Calculated properties

When the H_i–N_As pair in gallium arsenide (charge +1, atom: As with 4 Ga at 2.38 to 2.49 Å, 3.6 Å from the defect) is calculated with HSE06 ΔSCF on r2SCAN geometries (remark: such values missed their lab check; one k-point can split like atoms by about 0.3 eV), the As 3d core-level shift relative to the perfect crystal is 0.40 eV.
We ran r2SCAN ΔSCF on HSE06 geometries on an As atom (bonded to 1 H at 1.52 Å, 1 Ga at 2.49 Å, 1 Al at 2.57 Å and 1 In at 2.79 Å; 1.0 Å into the In0.5Ga0.5As from the interface) in a stack of Al2O3 on As-terminated In0.5Ga0.5As(001) (remark: atoms' shifts narrowly missed their lab check; one small model of the interface; the alloy is an ordered stand-in) and found that its EB − ⟨EB⟩ for As 3d (average taken inside the In0.5Ga0.5As) is 0.80 eV.
We ran r2SCAN ΔSCF on a vacancy of As next to interstitial H in CuAu-I ordered InGaAs2 [P-4m2] (In and Ga in alternate (001) planes (the real alloy is mostly random), charge 0, atom: As with 2 Ga at 2.41 to 2.49 Å and 2 In at 2.65 to 2.66 Å, 4.0 Å from the defect) (remark: such values missed their lab check; one k-point can split like atoms by about 0.3 eV) and found that its As 3d core-level shift relative to the perfect crystal is 0.22 eV, its initial-state contribution to the As 3d core-level shift relative to the perfect crystal is 0.24 eV and its final-state term of the As 3d CLS (referenced to the defect-free bulk) is -0.02 eV.
When As on O's site in alpha-quartz SiO2 [P3221] (charge -1, atom: As with 2 Si at 2.18 to 2.19 Å, part of the defect) is calculated with PBEsol ΔSCF on r2SCAN geometries (remark: such values missed their lab check), the As 3d XPS chemical shift vs. As on the Si site (q = +1) is -8.45 eV.
When As_B in cubic boron arsenide [F-43m] (charge 0, atom: As with 3 B at 2.05 Å and 1 As at 2.40 Å, bonded to the defect's own As) is calculated with r2SCAN ΔSCF (remark: such values missed their lab check; less sure, as charge may have moved towards the hole), the As 3d core-level shift relative to the perfect crystal is -0.02 eV and the final-state term of the As 3d CLS (referenced to the defect-free bulk) is -0.42 eV.